pentatitanium trisilicide (Ti<sub>5</sub>Si<sub>3</sub>) [P6<sub>3</sub>/mcm], He<sub>i</sub>, He at its preferred site, with 3 Ti in its coordination shell
functional: r²SCAN
minimum He-Ti distance: 1.94 Å
d(He–nearest ideal Ti site): 1.86 Å